Within r2SCAN+rVV10, the reaction O-Ti(NMe2)3* + O3 → O-Ti(NMe2)2(NMeCH2-OOOH)* (oxidant's insertion; following O-H* + Ti(NMe2)4 → O-Ti(NMe2)3* + HNMe2; the grafted Ti is bonded to one O of the surface) on anatase TiO2(001) ALD starting surface with 4.7 terminal hydroxyls (OH) per nm² (1.28 nm² cell) (remark: the starting surface has a lower form) is found to have an interatomic distance of the newly created C-O bond in the reaction product of 1.51 Å and an interatomic distance of the newly created H-O bond in the reaction product of 0.98 Å.